Simulation summary

| formula | symmetry | case | functional | outward displacement from the bulk site [Å] | lateral displacement from the bulk site [Å] | Bader charge [e] | shortest Cu-Be distance [Å] |
|---|---|---|---|---|---|---|---|
| CuBe | Pm-3m | (211) surface, 16.4 Å slab, relaxed in the 1×1 cell, cut between atomic planes 1.09 Å apart, with Cu and Be outermost on both sides, for the Cu atom 2.07 Å below the outermost atom | r²SCAN | -0.05 | 0.07 | -1.44 | 2.182 |